Computed values

At the r2SCAN+rVV10 level, a surface Si atom (bonded to Si and 2 Ge, and to O of the adsorbate; 1.5 Å below the adsorbate-free surface's top heavy atom) beside reacted AlMe2(OiPr) (turned into C5H14AlO2 (with OH from the slab, on Si)) on (100) surface of Si0.5Ge0.5 with each dimer capped by OH at silicon and H at germanium, the groups alternating sides along the row (adsorbed at an areal density of 0.82/nm²) (remark: one random arrangement of the alloy; other products may be lower) shows a bonded Si–Si distance of 2.39 Å, a shortest Si–Ge bond length of 2.40 Å, a longest Si–Ge bond of 2.46 Å and a silicon–oxygen bond distance to the adsorbate of 1.73 Å.